When zirconium germanate (space group P2_1, #4) is calculated with SevenNet-l3i5 (machine-learned potential) (remark: doubtful), the min. optical phonon freq. at Γ (imag. as negative) is 119.2 cm⁻¹.

We ran PBE+D3(BJ) on Te (space group Pm-3m) (started as R-3m) and found that its N(E) within ~0.4 eV of EF is 0.567 states/eV per atom and its relative energy vs. the Pm-3m polymorph is 0.00 meV/atom.

We ran r2SCAN on famatinite Ga3AlAs4 ((100) in-plane biaxial strain of +0.5%) and found that its E_strain is 0.384 meV/atom and its half-trace of the in-plane stress tensor (compression negative) is 0.598 GPa.

When HfZr2TiS8 (space group P-42m, #111) is calculated with r2SCAN, the calculated direct gap Eg,dir is 0.936 eV.

When LaGeGa (space group I-4m2, #119) (at the lattice parameters of LaGeSi) is calculated with LDA, the N(E) within ~0.2 eV of EF is 0.351 states/eV per atom.

When bismuth scandate (space group R3c, #161) (at the lattice parameters of BiFeO3) is calculated with WC, the calculated band gap is 2.81 eV.

We ran r2SCAN+rVV10 on β-mercurous molybdate ([001] axis strained uniaxially by +2.4%) and found that its calculated band gap is 2.12 eV.

When Sr2TiSnO6 (space group Fm-3m) (+2% biaxial strain in the (001) plane, other dimensions held) is calculated with PBEsol, the calculated direct gap Eg,dir is 2.965 eV.